First-principles data

Task: estimate the PBE0-D3(BJ)//ωB97X-D3(BJ) result for the gas-phase ion-pair formation e⁻ + SiF2(NEt2) → SiF2⁻ + NEt2⁺ (rearranged) + e⁻ (remark: not checked against measurements).
Answer: thermochemical threshold E_th(0 K) 6.80 eV